First-principles data

Formula & Case & Functional & Remark & Core-level Ti 2p3/2 binding energy (from the vacuum level of the adsorbate-free surface, calibrated to one measured line) [eV] \\
\hline
TiO$_2$(001) (anatase, hydroxylated, terminal OH at 4.7 nm⁻²) & surface Ti atom (bonded to 6 O; 1.5 Å below the adsorbate-free surface's top heavy atom) beside intact adsorbed SiHCl3, coverage 0.78 per nm² & HSE06 ΔSCF on r2SCAN+rVV10 geometries & its lab check passed, but had no case like this; the real surface's full reconstruction is left out; its calibration, in a metal, may not carry over; less sure for a transition metal in a compound & 463.63 \\